ordered Mg0.75Cd0.25Te (P-43m), P_i defect, chemically ordered alloy; r²SCAN+rVV10 (remark: the guest may have taken a host atom's site); phosphorus Bader net charge at a total defect charge of +3 0.08 e
ordered Mg0.125Zn0.875Se (F-43m), P_Mg defect, chemically ordered alloy; DFT (r2SCAN); phosphorus Bader net charge at a total defect charge of +3 0.52 e; phosphorus Bader net charge at a total defect charge of +2 0.47 e; phosphorus Bader net charge at a total defect charge of +1 0.47 e; phosphorus Bader net charge at a total defect charge of 0 0.28 e; phosphorus Bader net charge at a total defect charge of -1 0.06 e
Si2ON2 (Cmc21), P on Si's site; DFT (r2SCAN); phosphorus Bader net charge at a total defect charge of -3 0.77 e
zinc-blende ZnS (F-43m), P_Zn defect; DFT (r2SCAN); phosphorus Bader net charge at a total defect charge of +3 1.40 e; phosphorus Bader net charge at a total defect charge of +1 0.77 e; phosphorus Bader net charge at a total defect charge of 0 0.50 e; phosphorus Bader net charge at a total defect charge of -1 0.20 e; phosphorus Bader net charge at a total defect charge of -2 -0.14 e